Simulation summary

Within r²SCAN+rVV10 with HSE06 band edges, I4/mcm CsN3(110) on P4mm BaTiO3(210) is found to have a VBO (CsN3 − BaTiO3) of -1.04 eV and a CBO (CsN3 − BaTiO3) of 1.08 eV.
the tetragonal K2PdCl4(100)/monoclinic As2Te3(001) interface was studied in r²SCAN+rVV10 with HSE06 band edges, where its VBO (K2PdCl4 − As2Te3) equals -1.66 eV and its CBO (K2PdCl4 − As2Te3) equals 0.719 eV.
Within r²SCAN+rVV10, the Cr(110)/Ta2O5(111) interface is found to have an equilibrium interface separation deq of 1.43 angstrom.
cubic Cr(111)/orthorhombic ZrGeTe4(010) was studied in r²SCAN+rVV10, where its d_min (film–substrate) equals 2.56 angstrom and its potential step due to the interface dipole equals -0.977 eV.
Within r²SCAN+rVV10, I-42d MgGeP2(110) on R-3m RbDyO2(10-11) is found to have an ideal work of separation of 1.15 J m-2, a d_min (film–substrate) of 1.73 angstrom and a potential step due to the interface dipole of 4.58 eV.
Within r²SCAN+rVV10, P-3m1 Sb2Te(0001) on P-3m1 Ge2Sb2Te5(0001) (remark: this method failed a lab check: work of separation) is found to have an ideal work of separation of 0.391 J m-2.
Within r²SCAN+rVV10, hexagonal NdGa2(0001)/rhombohedral Bi2GeTe4(0001) is found to have a d_min (film–substrate) of 3.23 angstrom and a potential step due to the interface dipole of -0.793 eV.
Within r²SCAN+rVV10, P63/mmc Ti2AlN(0001) on Pm-3m RbCaF3(110) is found to have a d_min (film–substrate) of 2.12 angstrom and a potential step due to the interface dipole of 2.40 eV.
hexagonal AlN(10-10)/orthorhombic Na2PtO2(011) was studied in r²SCAN+rVV10, where its ideal work of separation equals 1.94 J m-2, its d_min (film–substrate) equals 1.96 angstrom and its potential step due to the interface dipole equals 4.10 eV.
Within r²SCAN+rVV10 with HSE06 band edges, cubic CoS2(100) on tetragonal BaCu2O2(001) (remark: this method failed a lab check: a barrier's change between two metals on one substrate) is found to have an n-type barrier height of 1.86 eV and a p-type barrier height of 0.724 eV.
Zn4SeS3 (space group I-42m) was studied in DFT-r2SCAN, where its modulus of elasticity in shear equals 34 GPa and its tensile modulus equals 89 GPa.
Within r²SCAN+rVV10 with HSE06 band edges, hexagonal Hf(10-10) on tetragonal Ca3BN3(110) (remark: this method failed a lab check: a barrier's change between two metals on one substrate) is found to have an n-type barrier height of -0.0962 eV and a p-type barrier height of 1.39 eV.
the tetragonal Ba4As2O(001)/rhombohedral Al2O3(11-23) interface was studied in r²SCAN+rVV10 with HSE06 band edges, where its VBO (Ba4As2O − Al2O3) equals 3.80 eV and its CBO (Ba4As2O − Al2O3) equals -3.26 eV.
rhombohedral HgIn(01-12)/tetragonal Nb3Si2(100), fit 3 was studied in r²SCAN+rVV10, where its ideal work of separation equals 2.43 J m-2, its d_min (film–substrate) equals 2.70 angstrom and its contact potential difference (CPD) equals 0.608 eV.
P4/mmm TiAl(101) on P21/m PbTi3O7(001) was studied in r²SCAN+rVV10 with HSE06 band edges (remark: this method failed a lab check: a barrier's change between two metals on one substrate), where its n-type barrier height equals 0.553 eV and its p-type barrier height equals 2.73 eV.
the tetragonal YPO4(110)/tetragonal Ba2ZrO4(001) interface was studied in r²SCAN+rVV10 with HSE06 band edges, where its VBO (YPO4 − Ba2ZrO4) equals -1.46 eV and its CBO (YPO4 − Ba2ZrO4) equals 1.80 eV.